## NbW3Al2N6 (P1), neutral N vacancy (site 4 of 4), 36-atom cell, from the pure elements
r²SCAN+SOC results
remark: doubtful: it includes the strain energy of another functional's geometry
formation energy: 2.00 eV

## RuCu2Al6 (P-3m1), Zn substituting for Cu, 1 in 8
HSE06 results
substitution energy: 0.28 eV

## BaPd6Si4 (P-6m2), neutral silicon-site vacancy (8-fold site), 33-atom cell
r²SCAN results
density of states within about 0.4 eV of the Fermi level: 0.381 states/eV per atom

## NiAs-type AlP, cobalt at the aluminum position, 1 in 18
HSE06 results
density of states within about 0.4 eV of the Fermi level: 0.092 states/eV per atom